First-principles data

crystal	space group	system	functional	remark	E − E(R-3 order, 67% unlike pairs) [meV per atom]
BaAl2TiO6	R3	R3 order with 33% unlike pairs	HSE06 hybrid DFT	-	65.91
Sc2InGaO6	R-3, no. 148	R-3 order with 33% unlike pairs	GGA-PBEsol	-	-15.64
BaGa2GeO6	R3	R3 order with 67% unlike pairs	WC	doubtful: it includes the strain energy of another functional's geometry	2.505